Simulation summary

Calculations on GaGeSe (P63mc, #186) with r²SCAN+rVV10 yield a formation energy of -0.44 eV per atom.